Simulation summary

## TaW2Mo in P4/mmm, tetragonal
DFT (r2SCAN) results
density of electronic states g(E) within roughly 0.4 eV on either side of the Fermi level: 0.407 states/eV per atom

## Ba3FeSn2O9 in P-3m1, trigonal
r²SCAN+rVV10 results
density of electronic states g(E) within roughly 0.4 eV on either side of the Fermi level: 0.103 states/eV per atom
spin polarisation in the vicinity of the Fermi level: 91.53 %
maximum local spin moment: 3.461 Bohr magnetons

## Y12Ni6Sn in Im-3, cubic
DFT (PBEsol) results
density of electronic states g(E) within roughly 0.4 eV on either side of the Fermi level: 0.840 states/eV per atom

## Zr5Ge3N in P6_3/mcm, hexagonal, Hf dopant on a Zr site (8-fold site), 5% Hf substitution
hybrid DFT (HSE06) results
density of electronic states g(E) within roughly 0.4 eV on either side of the Fermi level: 0.344 states/eV per atom

## W2Mo in Cmmm, orthorhombic
r²SCAN+rVV10 results
density of electronic states g(E) within roughly 0.4 eV on either side of the Fermi level: 0.460 states/eV per atom

## KTiF2Cl2 in P4/mmm, tetragonal, Sr dopant on a K site, site fraction 1/4
HISS results
density of electronic states g(E) within roughly 0.4 eV on either side of the Fermi level: 0.149 states/eV per atom
spin polarisation in the vicinity of the Fermi level: 100 %
total spin moment per cell: 5 Bohr magnetons
maximum local spin moment: 0.960 Bohr magnetons

## BaMgAu2Ga in I-4m2, neutral Mg-on-Au antisite, 25-atom cell
optB88-vdW results
density of electronic states g(E) within roughly 0.4 eV on either side of the Fermi level: 0.537 states/eV per atom

## Hf3TaNb3C7 in Cm, neutral Hf vacancy (site 3 of 3), 42-atom cell
hybrid DFT (HSE06) results
density of electronic states g(E) within roughly 0.4 eV on either side of the Fermi level: 0.199 states/eV per atom

## Hf3ZrC2N2 in C2/m, monoclinic, neutral vacant Hf site (next to 2 C and 4 N), 32 atoms per supercell
DFT (PBEsol) results
density of electronic states g(E) within roughly 0.4 eV on either side of the Fermi level: 0.173 states/eV per atom

## Pd5Sn2 in C2/c, monoclinic, Bi dopant on a Sn site, site fraction 1/8
r²SCAN+SOC results
density of electronic states g(E) within roughly 0.4 eV on either side of the Fermi level: 0.385 states/eV per atom

## Zr3Pd2Zn in P4mm, tetragonal, neutral vacant Pd site (13-fold site), 24 atoms per supercell
r²SCAN-L results
density of electronic states g(E) within roughly 0.4 eV on either side of the Fermi level: 0.815 states/eV per atom

## TaNbWMo in Cmm2, orthorhombic
OFR2 results
density of electronic states g(E) within roughly 0.4 eV on either side of the Fermi level: 0.712 states/eV per atom

## Y4AsSe3 in Pm-3m, cubic, La dopant on an Y site (next to 2 As and 4 Se), site fraction 1/16
AM05+U+SOC results
density of electronic states g(E) within roughly 0.4 eV on either side of the Fermi level: 0.443 states/eV per atom

## Pd3AgCu2 in P4/mmm
MS-B86bl results
density of electronic states g(E) within roughly 0.4 eV on either side of the Fermi level: 1.075 states/eV per atom

## WSeTe, Ga dopant on a W site in a sheet, 25% Ga substitution
HISS results
density of electronic states g(E) within roughly 0.4 eV on either side of the Fermi level: 0.157 states/eV per atom

## A15 triniobium germanide in Pm-3n, cubic, Li dopant on a Ge site, site fraction 1/8
hybrid DFT (HSE06) results
density of electronic states g(E) within roughly 0.4 eV on either side of the Fermi level: 0.829 states/eV per atom

## La4SbAs2Te in P2/m, monoclinic, neutral vacant La site (next to 3 As, 1 Sb and 2 Te), 32 atoms per supercell
DFT (PBEsol) results
density of electronic states g(E) within roughly 0.4 eV on either side of the Fermi level: 0.203 states/eV per atom

## Ti2WPd3Ge3 in Amm2, orthorhombic
HISS results
density of electronic states g(E) within roughly 0.4 eV on either side of the Fermi level: 0.485 states/eV per atom

## MAX-phase Mo2GaC
hybrid DFT (HSE06) results
density of electronic states g(E) within roughly 0.4 eV on either side of the Fermi level: 0.442 states/eV per atom

## Ti2CdC in P63/mmc
DFT (r2SCAN) results
density of electronic states g(E) within roughly 0.4 eV on either side of the Fermi level: 0.594 states/eV per atom

## Hf3PTe3 in P2_1/m, monoclinic, neutral vacant Hf site (12-fold site), 28 atoms per supercell
hybrid DFT (HSE06) results
density of electronic states g(E) within roughly 0.4 eV on either side of the Fermi level: 0.310 states/eV per atom

## Ga4Al2PBi4Sb in P1, triclinic
DFT (PBEsol) results
density of electronic states g(E) within roughly 0.4 eV on either side of the Fermi level: 0.084 states/eV per atom
energy of mixing ΔE_mix (reference states: Ga4Al2PSb5 and Ga4Al2PBi5, both in space group R3): -1.225 meV atom⁻¹

## TiHf2TaSe8 in C2/m, monoclinic
rVV10 results
density of electronic states g(E) within roughly 0.4 eV on either side of the Fermi level: 0.394 states/eV per atom

## Mg8ScPt6 in R-3
MS-B86bl results
density of electronic states g(E) within roughly 0.4 eV on either side of the Fermi level: 0.384 states/eV per atom